Computed values

crystal & symmetry & theory & magnetic moment [μB per atom] \\
\hline
Mn3 O6 Se1 & R3, No. 146 & GGA-PBE & 0.70 \\